Compound	Space group	System	Method	Remark	Result
aqueous conversion of [In(C2HO4)(H2O)5]²⁺ (octahedral, singlet, ligand bound by 1 carboxyl O, protonated at carboxyl O) to [In(C2HO4)(H2O)4]²⁺ (octahedral, singlet, ligand bound by 2 carboxyl O, protonated at carboxyl O)	-	balanced by liquid water; ligand, in any protonation state: oxalate	PBE0-D3(BJ)/SMD//B3LYP-D4 with no outer waters	not checked against measurements	standard Gibbs energy change (ΔG°, 25 °C) 2.0 kJ/mol
α-quartz silica	P3221	C-on-O substitution paired with an As-on-Si substitution, M_tot = 2 μ_B at q = +3, M_tot = 1 μ_B at q = +2, metastable state at q = +2	HISS	it has rearranged away from the named sites; one charge is never the lowest (negative U); the same atoms are lower as another defect; the spin is unsure; the pair isn't bound at some charges; an unsure charge correction; such values missed their lab check	vertical emission energy for radiative capture of an electron by the defect in charge state +3 5.64 eV; vertical optical transition energy for electron ionization at q = +2 8.90 eV; vertical luminescence energy for valence-band hole capture, initial defect charge +2 0.07 eV; E_opt (vertical), hole photoionization to the valence band from charge +3 3.33 eV
HfSe2-supported ZrSSe layer (Se-Zr-S bottom to top) in AbC AbC registry	-	stacking listed bottom to top, anions in uppercase, layers strained to a common in-plane lattice constant	rev-vdW-DF2	not checked against measurements; sensitive to the choice of valence shells	interlayer distance between facing atomic planes 2.990 angstrom
gas-phase abstraction Mo((CH3)3CN)2Cl2 + OH → Mo(CH3C(CH2)(CH3)N)((CH3)3CN)Cl2 + H2O	-	-	PBE0-D3(BJ)//ωB97X-D3(BJ)	the same calculation in ωB97M-V missed its lab check on transition metals' reaction enthalpies; a species has a lower, rearranged form	enthalpy change from reactants to products at 298 K -64.0 kJ/mol
paratellurite (tellurium dioxide)	-	Se-on-O substitution, dopant-favourable growth limit, (Δμ_Se, Δμ_O) = (-0.02, -1.58) eV with respect to the elements	r²SCAN with HSE06 band edges	not checked against measurements	formation energy with the Fermi level at midgap 1.74 eV
bulk SrF2	Fm-3m	etch reaction SrF2(s) + CH3COOH(g) → SrF(CH3COO)(g) + HF(g)	RPBE//r²SCAN+rVV10	only r2SCAN+rVV10 has a lab check's verdict	overall reaction energy per removed atom 3.05 eV
a-InGaO (In:Ga = 1:5)	-	Ga atom (bonded to 4 O and 1 H; to 4 O without the defect; 2.11 Å from the defect) at an O vacancy holding one H (charge -1; as H on metal; the missing O was bonded to 1 In and 2 Ga; nearest metals Ga at 1.3 Å, Ga at 1.8 Å, In at 2.4 Å, Ga at 3.1 Å and Ga at 3.6 Å)	r2SCAN	not checked against measurements; a learned potential made the glass; the structure isn't a minimum in HSE06; it may ionize in a larger cell; metals trap two of the electrons, and in HSE06 such forms are almost never as stable as charge +1; without the cell's charged background, about 0.2 eV higher per unit of positive charge; with the core hole its sign may differ	initial-state Ga 1s core-level binding energy shift relative to the Ga average in the defect-free film -0.62 eV; initial-state Ga 1s core-level shift (CLS) from the same atom's binding energy in the pristine structure 0.11 eV
initially bare Nb(110), after adsorbing 1.1 N per nm²	-	reaction NH3(g) → N(surface) + 3/2 H2(g), 0.92 nm² cell	r²SCAN+rVV10	this method missed its lab check	average reaction energy from zero to this coverage -2.20 eV
Pd(111) (clean surface)	-	ordered monolayer of the phosphonic acid C12H27O3P (R-PO(OH)2 → RPO3H* + ½ H2, R = dodecyl), 1-molecule cell, 5.09 molecules/nm²	r²SCAN+rVV10 on rev-vdW-DF2 geometries	not checked against measurements; r2SCAN+rVV10's magnetism here may be an artefact	monolayer formation energy per molecule from the uncoated substrate and the vapor (negative values favorable) -2.02 eV; WF of the uncoated surface 5.34 eV
the reaction Al(N(CH3)2)* → Al* + N(CH3)2* on Al/Rh-terminated RhAl(110) precovered with 15.8 Al per nm²	-	1.01 nm² cell	optB88-vdW//rev-vdW-DF2	the same calculation in rev-vdW-DF2 missed its lab check on clean surfaces' barriers; the surface itself rearranges	ETS − EIS, with the adsorbed reactant as initial state 0.45 eV; reverse Ea relative to isolated adsorbed products 0.15 eV; difference in gas-referenced transition-state energy between the covered and clean surfaces (covered − clean) 0.19 eV
melt-quenched amorphous InGaZnO4 (quench rate 3 K/ps)	-	O atom (neighbours Ga at 1.92 Å (which has 3 O), In at 2.22 Å (6 O), In at 2.24 Å (5 O), In at 2.24 Å (5 O); 2.85 Å from the defect) at an O vacancy holding one H (charge 0; as H on metal; the missing O was bonded to 3 Ga; nearest metals Ga at 1.7 Å, Ga at 1.9 Å, Ga at 2.2 Å, Ga at 3.0 Å and Zn at 3.4 Å)	r2SCAN	not checked against measurements; a learned potential made the glass; this form is never the stable one in HSE06	contact hyperfine parameter for O-17 -35.4 MHz; ¹⁷O hyperfine coupling Axx (smallest-magnitude principal value) -26.4 MHz; ¹⁷O hyperfine tensor eigenvalue of second-largest magnitude -26.7 MHz; principal ¹⁷O HFCC (largest in magnitude) -53.2 MHz
a-InZnO (In:Zn = 1:5)	-	O atom (of a hydroxyl; neighbours Zn at 1.98 Å (which has 3 O), Zn at 2.02 Å (4 O), Zn at 2.34 Å (6 O); H at 1.002 Å; 1.0 Å from the defect) at interstitial H (charge -1; as a hydroxyl; nearest metals Zn at 2.4 Å, Zn at 2.5 Å, Zn at 2.7 Å, Zn at 2.8 Å and Zn at 2.8 Å)	LAK ΔSCF on r²SCAN geometries	a learned potential made the glass; it may ionize in a larger cell; metals trap two of the electrons, and in HSE06 such forms are almost never as stable as charge +1; without the cell's charged background, about 0.2 eV higher per unit of positive charge	O 1s XPS binding energy shift vs. the mean over O atoms in the defect-free film 0.47 eV
Mn at a (20-21)[1-210] STGB in hcp Ru	-	GB solute coverage = 1.39 atoms nm⁻²	PBEsol	the same calculation in r2SCAN missed its lab check	segregation energy at the most stable site, relative to the most stable site in bulk Ru (negative = bound) -0.04 eV
Nb5B6	Cmmm	orientation-averaged, single crystal, totally diffuse boundaries (p = 0), setting with a < b	PBEsol + a Boltzmann size-effect model	not checked against measurements; its bulk resistivity comes from a calculation that missed its lab check	resistivity at 295 K for a film thickness of 5 nm 23.0 micro-ohm cm; resistivity at 295 K for a film thickness of 10 nm 17.2 micro-ohm cm; resistivity at 295 K for a film thickness of 20 nm 14.1 micro-ohm cm; resistivity at 295 K for a film thickness of 50 nm 12.3 micro-ohm cm
Sr/Ti co-substituted wurtzite GaN with cation-site fractions of 25% Sr and 25% Ti	-	0 GPa, Ga24Sr12Ti12N48 quasirandom supercell, single configuration	r²SCAN+rVV10	-	average Born effective charge of N perpendicular to the c axis -2.89 e; mean Born dynamical charge of N along [0001] or [001] (c axis) -2.94 e
elementary step MoBr4* → MoBr3* + Br* on CO-covered Mo(110) with 10.7 preadsorbed CO per nm²	-	A = 1.12 nm²	harmonic transition-state theory on optB88-vdW//rev-vdW-DF2	the same calculation in rev-vdW-DF2 missed its lab check on clean surfaces' barriers; any barrier to entering the layer is left out; may be too fast, as any rise to the separated fragments isn't counted	log₁₀ of the reaction probability per gas-surface collision at 300 °C, without blocking by the layer 0.0
the reaction SiH2Cl2* → SiH2Cl* + Cl* on Si-terminated NiSi2(111) precovered with 8.7 Cl per nm²	-	1.15 nm² cell	optB88-vdW//rev-vdW-DF2	the same calculation in rev-vdW-DF2 missed its lab check on clean surfaces' barriers; the surface itself rearranges; the layer rearranges into a higher form than its reference, and a lower one may exist; the barrier may be too high, as the path starts above the reactants' lowest state	reverse Ea relative to isolated adsorbed products 1.42 eV
CaF2	Fm-3m	Na on Ca's site next to interstitial H, charge 0, C2v symmetry, local vibrational mode: the 3rd highest of 4, a bend or wag of H across its bonds to F and F	r2SCAN	-	kinetic energy distribution (KED) fraction for the H atom in the defect 0.95; fraction of the mode's kinetic energy on an F atom 1.13 Å from the defect's H (larger fraction of 2 such atoms) 0.02; proportion of the vibrational mode's kinetic energy carried by an F neighbour 1.13 Å away from the H of the defect (lesser share of 2 such neighbours) 0.02; vibration angle of the defect's H atom from a ⟨110⟩ direction 0 deg
aqueous-phase reaction of H3PO4, aided by H3O⁺, with the silicon nitride model compound Si(NHSiH3)2(NH2)-NHSiH3 to break the Si–N bond	-	associative mechanism, 3 additional explicit waters, preformed etchant complex at 1 mol/L	ωB97M-V/SMD//B3LYP-D4	this method missed its lab check; ωB97M-V's Si-N barriers are far below those from measured etch rates	gas-phase electronic contribution to ΔG‡ at 25 °C 53.0 kJ/mol; implicit solvation term in ΔG‡ (25 °C) -40.0 kJ/mol; contribution of the zero-point energy change to the free energy of activation at 25 °C 12.5 kJ/mol; thermal correction to ΔH‡ at 25 °C (ZPE not included) -8.9 kJ/mol; ΔG‡ − ΔH‡ at 25 °C (entropic term, −TΔS‡) 23.0 kJ/mol
4H-silicon carbide	-	S-on-C substitution paired with a S-on-C substitution, 4H polytype, charge +1, spin 1/2, on the hexagonal site of C and the quasi-cubic site of C, about Cs symmetry, nucleus: C with 4 Si at 1.88 to 1.89 Å, 3.56 Å from the atom with the most spin, mean of 2 alike	r²SCAN on HSE06 geometries	in a test radical the isotropic part was over 25% off the all-electron value	isotropic HFCC for ¹³C 25.5 MHz; dipolar part of the ¹³C hyperfine interaction, (A∥ − A_iso)/2 0.24 MHz
ordinary As-As bond with an additional sulfur atom close to the interface between an Al2O3 overlayer and As-terminated In0.5Ga0.5As(001)	-	1.2 Å deep in In0.5Ga0.5As, interface 1, top As-terminated In0.5Ga0.5As(001)/Al2O3 interface	TASK	one site in one model; one charge is only metastable; the passivant doesn't stay bonded at the defect; includes a wider rearrangement of the stack; the same calculation in HSE06 missed its lab check	Fermi level position above the In0.5Ga0.5As VBM where the stable charge state changes between +2 and +1 -0.30 eV; Fermi level position above the In0.5Ga0.5As VBM where the stable charge state changes between 0 and -1 1.05 eV
the reaction HN(CH3)2* → N(CH3)2* + H* on Mo/Si-terminated tetragonal MoSi2(110)	-	-	rev-vdW-DF2	this method missed its lab check	ETS − EIS, with the adsorbed reactant as initial state 1.33 eV; Ea,app (from the gas-phase reactant) -0.04 eV
gallium phosphide	F-43m	Ga PKA, E_recoil = 13.1 eV, single run, T = 0 K, N = 144 atoms, CN = 4 (P), PKA direction [0.27 -0.77 1], 48° off the PKA→P bond vector, impact parameter b = 0.9 Å to Ga 3.8 Å ahead	r²SCAN molecular dynamics	-	PKA displacement magnitude Δr(t = 6.77 fs) 0.40 angstrom; PKA displacement magnitude Δr(t = 8.69 fs) 0.52 angstrom; PKA displacement magnitude Δr(t = 12.65 fs) 0.74 angstrom; PKA displacement magnitude Δr(t = 18.93 fs) 1.07 angstrom; PKA displacement magnitude Δr(t = 25.66 fs) 1.40 angstrom; PKA displacement magnitude Δr(t = 40.69 fs) 2.05 angstrom
trinickel silicide	Pm-3m	Sn impurity, rich limits from the elemental reference phases or the onset of spontaneous vacancy formation, neglecting secondary compound phases	RPBE on r²SCAN geometries	the same calculation in r2SCAN missed its lab check; this route is in doubt	equilibrium activation energy for diffusion by the Ni vacancy mechanism, relative to its most stable site (Ni-rich limit) 4.02 eV; equilibrium activation energy Q for diffusion via Ni vacancies in the Si-rich limit, measured from its lowest-energy site 1.40 eV